- tetragonal ordered GeS0.2Se0.6Te0.2 [I4mm]: PBEsol lowest optical phonon at the zone centre (negative if imaginary) -97.52 cm⁻¹
- thenardite-type Cd2SiO4: PBEsol lowest optical phonon at the zone centre (negative if imaginary) 69.78 cm⁻¹, mean lattice thermal conductivity at 300 K 3.240 W/(m K), mean lattice thermal conductivity at 300 K with a single isotope of each element 3.258 W/(m K)
- monoclinic Cu2CdSiS2Te2 [C2], -1% uniaxial strain along [001]: HSE06 lowest optical phonon at the zone centre (negative if imaginary) 53.13 cm⁻¹
- rhombohedral ScAlPAs [R3m], +0.5% biaxial strain in the (11-20) plane: r2SCAN lowest optical phonon at the zone centre (negative if imaginary) 35.23 cm⁻¹, mean electronic relative permittivity 8.127, long-wavelength refractive index (mean over directions) 2.851
- rhombohedral ordered InAs0.75Sb0.25 [R3m], -1.5% biaxial strain in the (0001) plane: PET-OMAD-S (machine-learned potential) lowest optical phonon at the zone centre (negative if imaginary) 29.41 cm⁻¹
- orthorhombic MgZrCo [Cmcm], at 6 GPa: EAM (force field) (remark: doubtful: it relaxed to a cell whose proportions differ from the given one's by over 8%) lowest optical phonon at the zone centre (negative if imaginary) 103.9 cm⁻¹
- Sb3AlNAs3 [Cm], +3% biaxial strain in the (001) plane: PBEsol lowest optical phonon at the zone centre (negative if imaginary) 29.00 cm⁻¹
- tetragonal LaCoIn5 [P4/mmm]: PBEsol lowest optical phonon at the zone centre (negative if imaginary) 64.25 cm⁻¹